PBE0-D3(BJ)//ωB97X-D3(BJ) predicts that the polar dissociation of an isolated BCl2I molecule to BCl2⁺ and I⁻ by electron impact (remark: not checked against measurements) has a thermochemical threshold energy at 0 K of 7.88 eV.

r2SCAN predicts that interstitial oxygen in wurtzite AlN (most stable configuration of each charge state) (remark: not checked against measurements) has a relaxation volume (charge -2, Fermi level at the valence band top) of 10.9 Å³, a relaxation volume (charge -2, Fermi level at the conduction band bottom) of -2.6 Å³, a slope of the formation energy with tensile biaxial strain in the (001) plane (charge -2, Fermi level at the valence band top) of -395 meV/% and a slope of the formation energy with tensile strain under uniaxial stress along [100] (charge -2, Fermi level at the valence band top) of -141 meV/%.

HSE06 predicts that a substitutional nitrogen dopant in Ge-I (spin state with total moment 1 μB for defect charge 0 and 0 μB for defect charge -1, metastable form of the defect at charge 0) (remark: from an extrapolated curve; such barriers missed their lab check, and real ones can be far lower) has a classical capture barrier from the configuration-coordinate curves (hole capture at charge -1) of 0.00 eV and a Marcus capture barrier (hole capture at charge -1) of 0.00 eV.

rev-vdW-DF2//r²SCAN+rVV10 gives the reaction NH2* + H* → NH3(g) (recombinative desorption) at two neighbouring top atoms (Sc-NH2 and Ga-H) on otherwise H-terminated GaN(0001) (H on 3 of every 4 surface atoms, 1.05 nm² slab cell) (remark: not checked against measurements; the surface rearranged as it relaxed) a reaction energy (to the separated products) of 2.75 eV, a reaction energy (to the adsorbed products, before desorption) of 1.32 eV and a desorption energy of the gaseous product of 1.43 eV.